## ordered Ge0.625Si0.375 (space group P1, #1), In_Si center (site 3 of 3), 1 in every 12 substituted
GGA-PBEsol results
substitution energy: 0.77 eV

## C14 TaCo2 (space group P63/mmc, #194)
GGA-PBE results
density of states within about 0.4 eV of the Fermi level: 1.421 states/eV per atom
spin polarisation near the Fermi level: -9.26 %
largest spin moment on one atom: 0.712 μB

## yttrium scandium indium nitride YSc2In2N5 (space group R-3m, #166), Al_In center, 1 in every 6 substituted
PET-OMat-S (machine-learned potential) results
substitution energy: -2.15 eV

## MgGdGa (space group P-62m), (10-10) surface, 6.3 Å film
GGA-PBEsol results
remark: doubtful
density of states within about 0.2 eV of the Fermi level: 1.204 states/eV per atom
spin polarisation near the Fermi level: -13.57 %

## NiAl3 (space group R-3m), (11-20) surface, 7.2 Å film
GGA-PBE results
density of states within about 0.2 eV of the Fermi level: 0.486 states/eV per atom

## PbSnSTe (space group R3m, #160), Ag_Sn center, 1 in every 7 substituted
PET-OMAD-S (machine-learned potential) results
substitution energy: 0.76 eV

## ordered ZnTe0.25Se0.75 (space group P-43m, #215)
Stillinger-Weber (force field) results
shear modulus (Hill average): 32.85 GPa
Young's modulus (Hill average): 85.57 GPa
highest zone-centre vibration of the computed cell: 323.4 cm⁻¹
energy of mixing from ZnSe and ZnTe in the F-43m structure: 17.43 meV/atom

## HfTiN2 (space group P-3m1)
LDA results
remark: doubtful: it includes the strain energy of another functional's geometry
formation energy: -1.85 eV/atom